- DyAgO$_{2}$ [R$\bar{3}$m, no. 166]: r2SCAN meta-GGA enthalpy of formation -2.5 eV atom⁻¹
- Sr8Y3BiCu8Nb4O32 [P1]: r2SCAN+U shear modulus of elasticity 70 GPa, elastic modulus 177 GPa
- diopside (calcium magnesium metasilicate) [C2/c, no. 15]: G0W0@r2SCAN fast impact-ionisation onset E$_{onset}$ (electrons, G0W0) 14.0 eV, G0W0 onset energy for rapid impact ionization by hot holes 17.2 eV, G0W0 electron lifetime at 15 eV above the CBM 4.83 fs, computed E$_{g}$ (G0W0, as used in the ionization rates) 8.54 eV
- Hg$_{3}$OCl$_{4}$ [P2$_{1}$3, no. 198]: r2SCAN+rVV10 shear modulus of elasticity 9 GPa, elastic modulus 25 GPa
- Bi$_{2}$Ge$_{3}$O$_{9}$ [P6$_{3}$/m, no. 176]: HSE06 hybrid DFT enthalpy of formation -1.5 eV atom⁻¹
- Ba$_{2}$H$_{3}$I [P$\bar{3}$m1, no. 164]: r2SCAN meta-GGA magnetic moment per atom 0.0 μB/atom
- AgIn36Te17Se18 [Cm]: r2SCAN+rVV10 cell volume per atom 32 Å^3/atom
- Cs2HgTe [Fm-3m], neutral Te vacancy: r2SCAN+rVV10 vacancy-induced change in total magnetic moment 0.00 μ_B
- Bi$_{4}$TeS$_{5}$ [Cm, no. 8]: r2SCAN+rVV10 cell volume per atom 28 Å^3/atom
- Ag$_{4}$Sb$_{2}$O$_{5}$ [Pnna, no. 52]: HSE06 hybrid DFT magnetic moment per atom 0.0 μB/atom
- ScSnTe$_{3}$ [P2$_{1}$/m, no. 11]: r2SCAN meta-GGA enthalpy of formation -0.8 eV atom⁻¹
- LiCd$_{2}$InS$_{4}$ [Pmn2$_{1}$, no. 31]: r2SCAN meta-GGA cell volume per atom 24 Å^3/atom
- Zr5N2 [C2/c], (201) surface: r2SCAN meta-GGA work function 2.9 eV
- Ga$_{2}$Si$_{2}$O$_{7}$ (11$\bar{1}$) [C2/c, no. 15]: r2SCAN meta-GGA surface formation energy 0.9 J m⁻²
- Ba4Ag4Si2Te9 [Pbam]: r2SCAN meta-GGA enthalpy of formation -1.0 eV atom⁻¹
- AgBi$_{2}$As [P4mm, no. 99]: r2SCAN meta-GGA enthalpy of formation 0.1 eV atom⁻¹